formula, symmetry, case, method, remark, result
Pb-substituted m-phase Hf0.5Zr0.5O2 (P21/c) with a Pb cation fraction of 9.38% and a compensating O-vacancy fraction of 4.69%, -, "stress-free, one quasi-random Zr15Hf14Pb3O61 cell", r²SCAN, not checked against measurements, relative energy with respect to the ferroelectric Pca2_1 phase -13.6 meV per formula unit
a free-standing (100) film of 6 cation layers cut from monoclinic (P21/c) Hf0.5Zr0.5O2, -, "Hf and Zr in alternate planes, at -1.5% biaxial strain, bare", r²SCAN+rVV10, not checked against measurements, "mean cation–anion bond length in cation layer 1 (numbered from the surface, average of the two faces) 2.076 Å; mean cation–anion bond length in cation layer 2 (numbered from the surface, average of the two faces) 2.121 Å; mean cation–anion bond length in cation layer 3 (numbered from the surface, average of the two faces) 2.126 Å"
baddeleyite-type HfO2, -, "H interstitial defect, charge +1, no free-carrier scattering, 1e20 defects/cm³, axes a < b < c", HSE06 (partly with r²SCAN force constants) + T-matrix and Boltzmann transport, the same calculation in r2SCAN missed its lab check on dopants that give free carriers; the defect's scattering is probably a little low; the host's anharmonic force constants fit less well than usual, lattice contribution to the thermal conductivity parallel to a at 300 K 12.8 W/(m K); κ_L along b at 300 K 13.7 W/(m K); phonon thermal conductivity normal to the (001) plane at 300 K 10.9 W/(m K)
CrB-type NbB, -, "r2SCAN structure, axes c < a < b", r²SCAN, -, G/A (ballistic) across (111) 0.506 ×10¹⁵ S/m²
alpha-Al2O3, "R-3c, No. 167", "substitutional N impurity at the O site paired with a substitutional N impurity at the O site, charge +2, C1 symmetry, local vibrational mode: the only one, mainly a stretch of N-N", RPBE at r²SCAN's lattice, "its lab check passed, but had no case like this", harm. freq. 1311 1/cm
OH-terminated amorphous SiO2 (4.1 OH nm⁻²), -, "O atom (in a molecule with no bond to the surface; bonded to C; accepting 2 H bonds from O) of intact adsorbed hexafluoroacetylacetone (enol), coverage 0.69 per nm²", r²SCAN+rVV10, "one small patch, and a learned potential made the glass; the surface is metastable, as it has a lower form", length of the O–C bond 1.24 Å; shortest H···acceptor distance among hydrogen bonds accepted from O 1.68 Å; height relative to the topmost heavy atom of the surface before adsorption 0.1 Å
Al, Fm-3m, "free-standing 0.23 nm thick (111) film, 1 atomic layer, 300 K, current along [10-1]", RPBE on rescaled r²SCAN geometries, not checked against measurements, "ballistic electrical conductance per unit transverse length 6.34 G₀/nm; specific ballistic conductance G_b/A 2.09 ×10¹⁵ S/m²; ratio of ballistic conductance per cross-sectional area to that of the bulk 1.45; conductivity ratio σ/σ_bulk assuming equal, constant relaxation times 1.31"
amorphous HfOF2 model, -, "reaction HfCl2* + F* + SiCl4(g) → HfCl3* + SiFCl3(g) at a top Hf atom (originally bonded to 6 F), 1.39 nm² cell", HSE06-D3(BJ)//r²SCAN+rVV10, not checked against measurements; one site of one small amorphous model, reaction energy of ligand uptake -0.23 eV
rhombohedral YOF, "R-3m, No. 166", "substitutional S impurity at the F site, in the growth that favours it most, with chemical potentials relative to the elements of -0.01 eV for S and -3.85 eV for F", r²SCAN with HSE06 band edges, not checked against measurements, "formation energy (charge +2, Fermi level at VBM) -0.30 eV; formation energy (charge +1, Fermi level at VBM) 1.15 eV; formation energy (charge 0, Fermi level at VBM) 3.79 eV; formation energy (charge -1, Fermi level at VBM) 5.92 eV; defect formation enthalpy with the Fermi energy at midgap 2.61 eV"
the gas-phase dissociative electron attachment e⁻ + YMeCl2 → YCl2⁻ + CH3, -, -, CCSD(T)//ωB97X-D3(BJ), not checked against measurements, thermochemical threshold E_th(0 K) 1.25 eV
isolated neutral H–H diatomic system, -, lowest electronic state found, scalar-relativistic r²SCAN, -, highest occupied molecular orbital (HOMO) energy at r = 0.25 Å -14.51 eV; highest occupied molecular orbital (HOMO) energy at r = 0.3 Å -14.02 eV; highest occupied molecular orbital (HOMO) energy at r = 0.35 Å -13.56 eV; highest occupied molecular orbital (HOMO) energy at r = 0.4 Å -13.12 eV; highest occupied molecular orbital (HOMO) energy at r = 0.45 Å -12.70 eV; highest occupied molecular orbital (HOMO) energy at r = 0.5 Å -12.32 eV
the gas-phase dissociative ionization e⁻ + C5F12 → CF3CF2CF2CF2CF2 + F⁺ + 2 e⁻, -, parent molecule: perfluoropentane, PBE0-D3(BJ)//ωB97X-D3(BJ), -, thermochemical threshold E_th(0 K) 22.54 eV
an O vacancy in amorphous In-Ga-Zn oxide (In:Ga:Zn = 4:1:1), -, mean over 3 sites with 2 In + 1 Ga around the O site, HSE, "a learned potential made the glass; probably too shallow; leaves out levels buried in the valence band; some of its traps are shallow in r2SCAN, and may ionise in a larger cell", "occupied Kohn–Sham defect level relative to the CBM, q = 0 -1.13 eV"
Br substituting for one Al atom in the top layer of Al/Ir-terminated IrAl(110), -, Br relaxes off the site, BEEF-vdW on rescaled rev-vdW-DF2 geometries, the same calculation in rev-vdW-DF2 missed its lab check on pure metals, "substitution energy of Br for Al (Br referenced to gas-phase HBr minus ½ H2, Al to solid Al) 1.53 eV; ΔE_seg (this site minus the equivalent site at 4.4 Å depth) -5.75 eV"
β-Si3N4(0001) with 6.0 × 10¹⁴ NH2/cm² and 6.0 × 10¹⁴ NH/cm², -, "etch step (*N)2SiF2 + COF2(g) → (*N)SiF3 + *N(COF) (COF2 breaking the Si-N back bond; once the site has reacted with 1 HF; the site also has a dative bond to *NH2), 1.50 nm² cell", r²SCAN+rVV10, -, "ZPE(TS) − ZPE(adsorbed reactant) -0.04 eV; zero-point energy difference, transition state minus isolated reactants -0.01 eV; ΔZPE for reactant adsorption 0.03 eV; vibrational zero-point correction to the product energy with respect to the infinitely separated reactants 0.05 eV"
zincblende SiC, -, "P interstitial defect, charge +5, no free-carrier scattering, 1e20 defects/cm³", PBEsol (partly with r²SCAN force constants) + T-matrix and Boltzmann transport, the same calculation in r2SCAN missed its lab check on dopants that give free carriers; the defect's scattering is probably a little low, average phonon-defect scattering rate at 2 THz due to force-constant changes only 0.98 ns⁻¹; average phonon-defect scattering rate at 3 THz due to force-constant changes only 9.1 ns⁻¹; average phonon-defect scattering rate at 4 THz due to force-constant changes only 130 ns⁻¹; average phonon-defect scattering rate at 6 THz due to force-constant changes only 100 ns⁻¹; average phonon-defect scattering rate at 8 THz due to force-constant changes only 190 ns⁻¹; average phonon-defect scattering rate at 12 THz due to force-constant changes only 260 ns⁻¹
low-density a-InGaZnO4 model with ρ = 5.53 g·cm⁻³, -, "O atom (neighbours Ga at 1.80 Å (which has 4 O), Zn at 1.87 Å (4 O), Zn at 1.97 Å (4 O)), defect-free, quenched sample 1, 1 eV broadening, energy scale calibrated to ZnO's measured peak", r²SCAN with half a core hole, not checked against measurements; a learned potential made the glass, "O K-edge σ_abs at peak 1 of 3 1.21 Mb; oxygen K-edge photoabsorption cross section at peak 2 of 3 1.02 Mb; σ_peak (O K-edge XAS, peak 3 of 3) 0.59 Mb"
clean Cu(111) surface, -, "reaction SiMe2(nOct)(NMe2) → C12H28NSi* + H* (by C-H scission; SiMe2(nOct)(NMe2) = (dimethylamino)dimethyl(octyl)silane), 1.48 nm² cell", r²SCAN+rVV10, crowded by its periodic images, Bader partial charge on the reacting Cu atom in the transition-state structure 0.17 e; Bader partial charge on the reacting C atom in the transition-state structure -0.97 e; Bader partial charge on the reacting H atom in the transition-state structure -0.10 e
wurtzite-structure AlN with 6.25% anion-site occupancy by oxygen and 2.08% charge-compensating metal-site vacancies, -, "(0001) film at 0% biaxial strain, Al47N45O3 cell", GGA-PBEsol, the same calculation in r2SCAN+rVV10 missed its lab check, in-plane optical dielectric constant (perpendicular to c) 4.43; high-frequency relative permittivity ε_∞ along c 4.64
Si, -, "substitutional Ga dopant paired with a substitutional B dopant, charge -1, spin 1/2, about C3v symmetry, nucleus: Ga with 1 B at 2.32 Å and 3 Si at 2.42 to 2.43 Å, part of the defect, 2.32 Å from the atom with the most spin", PBEsol on HSE06 geometries, probably depends on the cell's size; the isotropic part lacks core polarization, "gallium-69 contact hyperfine constant 24.6 MHz; b(⁶⁹Ga) (axial hf term, A∥ = a + 2b) 25.1 MHz"
clean Ru(0001) surface, -, "HfCl4 adsorbed on a full inhibitor layer of CF3COOH (bound by CF3COOH → C2O2F3* + ½ H2; 6.3 per nm²), less one molecule per cell,, 1.57 nm² cell", rev-vdW-DF2//r²SCAN+rVV10, not checked against measurements, ΔE_ads for the molecularly adsorbed state (negative = stable) -0.26 eV
single F-for-O substitution in an amorphous oxide with cation composition In:Ga:Zn = 10:1:1, -, "at an O site originally bonded to Ga at 1.86 Å, Ga at 1.87 Å, Zn at 1.97 Å, Fermi level at the conduction band minimum, against ½F2 and ½O2", HSE06 (relaxed in HSE06), a learned potential made the glass; not checked against measurements; one site in one model, formation energy in charge state +1 -1.40 eV
N_O in a stack of (001)-oriented m-HfO2 between (001)-oriented TaC electrodes, -, "9.1 Å from the electrode's outer plane at interface 1, in the monoclinic HfO2, at a site bonded to 3 Hf, 7.5×10¹³ per cm²", HSE, one site in one model, "defect charge state in electronic equilibrium with the electrode -1 e; number of electrons transferred from the defect to the electrode (Bader) -0.36; nearest-neighbor distance of the N atom, to Hf 1.99 Å; QTAIM atomic charge of N -1.71 e"
acid attack by aqueous H3O⁺ on the silicon nitride model cluster Si(OH)3-N(SiH3)2 with hydrolysis of its Si–N bond, -, "3 further explicit waters, etchant at 1 mol/L, associative path", LC-ωPBE-D3(BJ)/SMD//B3LYP-D4, this method missed its lab check; the change with temperature is unreliable; ωB97M-V's Si-N barriers are far below those from measured etch rates, "log10 k (Eyring, per bond, k in s⁻¹, 80 °C, 1 M etchant) 0.1; log10 k (Eyring, per bond, k in s⁻¹, 160 °C, 1 M etchant) 0.6"
gaseous ZrCl3(dmp), -, name: trichloro(3-dimethylaminopropyl)zirconium, ωB97X-D3(BJ), -, charge on the Zr atom from Hirshfeld population analysis (HPA) 0.56 e; Hirshfeld q_min(Cl) -0.23 e; highest net charge on an individual chlorine atom from Hirshfeld population analysis -0.21 e; Hirshfeld charge on the 3-dimethylaminopropyl ligand 0.09 e
amorphous In-Ga-Zn oxide (In:Ga:Zn = 2:2:1), -, "O atom (of a hydroxyl; neighbours Ga at 1.89 Å (which has 4 O), Zn at 2.15 Å (5 O); H at 0.967 Å; 0.97 Å from the defect) at interstitial H (charge +1; as a hydroxyl; nearest metals Ga at 2.3 Å, Zn at 2.6 Å, Ga at 2.9 Å, In at 3.1 Å and Ga at 3.2 Å)", r²SCAN with half a core hole, such values missed their lab check; a learned potential made the glass; includes a lasting rearrangement of the glass, "O K-edge XANES onset shift (same atom, with defect minus without) 1.47 eV; O K-edge XANES centroid shift (same atom, with defect minus without) 1.04 eV"
gas-phase reaction ScI2 → ScI + I, -, -, ωB97M(2)//PBE0-D3(BJ), not checked against measurements; a ground state's spin is unsure, ΔH_diss(298 K) of the bond 365.7 kJ mol⁻¹
gas-phase reaction Sn(vinyl)4 → Sn(vinyl)3 + vinyl, -, -, a collision-limit estimate on ωB97M(2)//PBE0-D3(BJ), not checked against measurements, log10 of the upper-bound first-order rate constant (s⁻¹) in the high-pressure limit at 200 °C -16.9; log10 of the upper-bound first-order rate constant (s⁻¹) in the high-pressure limit at 300 °C -10.6; log10 of the upper-bound first-order rate constant (s⁻¹) in the high-pressure limit at 400 °C -6.2
Cu(acac)2 adsorbed on Al-terminated θ-CuAl2(001) precovered with 2.7 CH3CH(CH2)CH3 per nm², -, "1.83 nm² cell, acac: acetylacetonate", r²SCAN+rVV10//rev-vdW-DF2, the same calculation in rev-vdW-DF2 missed its lab check on clean surfaces; the surface itself rearranges; it may split as it lands; a bond is so stretched that an adsorbate may be little more than its pieces; the search may have missed a lower arrangement of the layer, "E_ads − E_ads(clean surface), positive if weaker 0.30 eV"
GaP, -, "substitutional C impurity at the Ga site, charge -1, C relaxed off the site, no free-carrier scattering, 1e20 defects/cm³", HSE06 (partly with r²SCAN force constants) + T-matrix and Boltzmann transport, "the same calculation in r2SCAN missed its lab check on dopants that give free carriers; the defect's scattering is probably a little low; from a small supercell, whose images affect the defect strongly", "k_L (T = 300 K, boundary scattering length 20 nm) 6.05 W/(m K); k_L (T = 300 K, boundary scattering length 100 nm) 12.3 W/(m K); k_L (T = 300 K, boundary scattering length 1000 nm) 23.9 W/(m K)"
gas-phase reaction SnF4(NH2Me) → SnF4 + MeNH2, -, -, a collision-limit estimate on CCSD(T)//PBE0-D3(BJ), not checked against measurements, log10 of the upper-bound first-order rate constant (s⁻¹) in the high-pressure limit at 200 °C 3.4; log10 of the upper-bound first-order rate constant (s⁻¹) in the high-pressure limit at 300 °C 5.9; log10 of the upper-bound first-order rate constant (s⁻¹) in the high-pressure limit at 400 °C 7.6
zincblende BP, "F-43m, No. 216", "substitutional O impurity at the P site, charge -1, O relaxed off the site, no free-carrier scattering, 1e20 defects/cm³, 300 K, relaxation-time approximation", HSE06 (partly with r²SCAN force constants) + T-matrix and Boltzmann transport, "the same calculation in r2SCAN missed its lab check on dopants that give free carriers; from a small supercell, whose images affect the defect strongly", 50% accumulation frequency of the lattice thermal conductivity 2.7 THz; phonon MFP at 50% thermal conductivity accumulation 860 nm